Within DFT (PBEsol), Ca₄SeO₃ [Pm3̄m, no. 221] is found to have a bulk modulus K of 82 GPa.

Within DFT (PBEsol), Zn₄Se₃Te [P3m1, no. 156] is found to have a ΔHf of -0.57 eV atom⁻¹.

Within DFT (PBEsol), silicon incorporated on the arsenic sublattice in CaMg₂As₂ [P3̄m1, no. 164] (substituted fraction x = 1/12) is found to have a length of lattice vector a of 4.343 Å, a unit-cell edge length c of 7.032 Å, a doped-site bond distance d_avg, averaged over the 7 nearest neighbours of 2.808 Å and a change in average atomic volume of 0.143 %.

LiSbSn₂O₆ [R3, no. 146] was studied in LDA+U, where its CBM effective mass equals 1.64 m₀.

Within DFT (r2SCAN), a (010) film of CoCuSi₂ (thickness t ≈ 11 Å (ordered-cell indices), Ag substitution at the outermost Cu sites) is found to have a N(E) within ~0.2 eV of EF of 0.417 states/eV per atom.

A neutral Cd-on-Te antisite in zinc-blende CdTe [F-43m] (32-atom cell) was studied in hybrid DFT (HSE06), where its largest atomic spin magnetic moment equals 0.161 Bohr magnetons.

Sn4Ge2PbSi [Pm] was studied in r²SCAN+rVV10, where its N(E) within ~0.4 eV of EF equals 0.180 states/eV per atom.

A sheet of VPBr [P6₃mc, no. 186] (layer count 4) was studied in PBE+D3(BJ) (remark: doubtful), where its WF equals 5.25 eV.